amorphous indium-zinc oxide (2:1 In:Zn), In atom (bonded to 6 O at 2.14 to 2.32 Å), defect-free quenched configuration #6; LAK on r2SCAN geometries (remark: such values missed their lab check, which had only other elements; a learned potential made the glass); quadrupole coupling constant C_Q of ¹¹⁵In: 175 MHz
amorphous indium-gallium oxide (2:1 In:Ga), In atom (neighbours O at 2.09, 2.14, 2.14, 2.19, 2.30 and 2.49 Å; nearest metal Ga at 3.25 Å; 2.03 Å from the defect) at an O vacancy (charge +2; the missing O was bonded to 2 In and 1 Ga; nearest metals In at 2.0 Å, In at 2.1 Å, Ga at 2.4 Å, In at 2.9 Å and Ga at 3.4 Å); LAK on r2SCAN geometries (remark: such values missed their lab check, which had only other elements; a learned potential made the glass; includes a lasting rearrangement of the glass); quadrupole coupling constant C_Q of ¹¹⁵In: -235 MHz; η$_Q$: 0.73